Calculated properties

Task: estimate the vdW-DF-cx result for a neutral B vacancy in α-CaB2H8 [Fddd] (44-atom cell).
Answer: total magnetic moment per cell 1 μ_B and maximum atom-resolved spin moment 0.261 μ_B